A Cu interstitial defect (Cu_i) in low quartz (SiO2) (charge +2, spin 1/2, about C1 symmetry, nucleus: Cu with 4 O at 1.89 to 2.26 Å, part of the defect and with the most spin) was studied in HSE06 (remark: transition-metal guests' couplings missed their lab check; the orbital term is left out, and may be large), where its b(⁶³Cu) in A∥ = a + 2b equals 295 MHz.